Computed values

| compound | case | method | remark | BDE(0 K) [eV] |
|---|---|---|---|---|
| the gas-phase dissociation MoCl4Br → MoCl3Br + Cl | - | PBE0-D3(BJ)//ωB97X-D3(BJ) | not checked against measurements | 1.86 |
| gas-phase dissociation Si2H5(NiPr2) → SiH3SiH2N(CH(CH3)2)CHCH3 + CH3 | parent molecule: (diisopropylamino)disilane | CCSD(T)//ωB97X-D3(BJ) | not checked against measurements | 3.41 |
| gas-phase dissociation SiCl2(OMe) → SiCl(OMe) + Cl | - | PBE0-D3(BJ)//ωB97X-D3(BJ) | not checked against measurements | 2.85 |
| gas-phase dissociation acnac → CH3C(O)CHC(CH3)NCH2 + H | parent molecule: the neutral radical of the 4-methylamino-3-penten-2-onato ligand | ωB97M-V//ωB97X-D3(BJ) | not checked against measurements | 1.93 |